ramsdellite-type TiO2
functional: DFT-HSE06
calculated direct band gap: 4.208 eV
lab value: TiO2 (anatase, I41/amd): smallest direct gap = 3.5 eV

Ti2IrGe2 (C2/m)
functional: DFT-PBEsol
volume: 15.8 A^3/atom